DFT results

CsOH [Cmc21] by r2SCAN+rVV10 → density ρ 4.66 g/cm³, energy relative to competing phases -172 meV/atom, E_coh 3.45 eV/atom
Mg2O9Ta2Zn2 [P3c1] by r2SCAN+rVV10 → density ρ 7.05 g/cm³, energy relative to competing phases 14 meV/atom, E_coh 6.04 eV/atom
CaClN [C2/m] by r²SCAN → density ρ 2.43 g/cm³, energy relative to competing phases 104 meV/atom, E_coh 4.35 eV/atom, electronic density of states at the Fermi level N(EF) 0.24 per eV per atom
niobium nitride (NbN) [I41md] by r²SCAN → density ρ 8.17 g/cm³, energy relative to competing phases 40 meV/atom, E_coh 6.91 eV/atom; vs measured: NbN (phase not stated): cohesive energy 7.51 eV per atom; NbN (δ, cubic, B1 (rock-salt), Fm-3m): density 8.47 g/cm³ (calculated from X-ray lattice constants)
Nb2Pd [Fmmm] by r2SCAN+rVV10 → density ρ 9.73 g/cm³, energy relative to competing phases -16 meV/atom, E_coh 6.24 eV/atom, electronic density of states at the Fermi level N(EF) 0.65 per eV per atom
Ag3RuSc2 [P4/mmm] by r²SCAN → density ρ 8.02 g/cm³, energy relative to competing phases 12 meV/atom, E_coh 4.19 eV/atom, electronic density of states at the Fermi level N(EF) 0.35 per eV per atom
thallium indium diselenide (TlInSe2) [P63/mmc] by r2SCAN+rVV10 → density ρ 7.44 g/cm³, energy relative to competing phases 17 meV/atom, E_coh 3.25 eV/atom; vs measured: TlInSe2 (tetragonal, I4/mcm): density 7.18 g/cm³ (single crystal, 293 K)
BiZn2VO6 [P-1] by r²SCAN → density ρ 6.22 g/cm³, energy relative to competing phases 3 meV/atom, E_coh 4.62 eV/atom
HfNiTi [Ima2] by r²SCAN → density ρ 9.74 g/cm³, E_coh 5.53 eV/atom, electronic density of states at the Fermi level N(EF) 0.683 per eV per atom
Ca2Mg2O12Sb2W [C2/m] by r²SCAN → density ρ 5.00 g/cm³, energy relative to competing phases 76 meV/atom, E_coh 5.33 eV/atom
silver tricyanomethanide (AgC4N3) [P-1] by r2SCAN+D4 → density ρ 2.76 g/cm³
B3RuZr [Cmcm] by PBEsol → density ρ 7.60 g/cm³, electronic density of states at the Fermi level N(EF) 0.29 per eV per atom
Mg2SnCl6 [P-31m] by r2SCAN+rVV10 → density ρ 2.81 g/cm³, energy relative to competing phases 58 meV/atom, E_coh 3.50 eV/atom
OPS3SrTl [Pnma] by r²SCAN → density ρ 3.89 g/cm³, energy relative to competing phases 80 meV/atom, E_coh 4.12 eV/atom
Al3Ge [P63/mmc] by r²SCAN → density ρ 3.86 g/cm³, energy relative to competing phases 168 meV/atom, E_coh 3.50 eV/atom, electronic density of states at the Fermi level N(EF) 0.39 per eV per atom
Mo3Se6Sn7 [P-6m2] by r2SCAN+rVV10 → density ρ 6.88 g/cm³, energy relative to competing phases 72 meV/atom, E_coh 4.01 eV/atom, electronic density of states at the Fermi level N(EF) 0.30 per eV per atom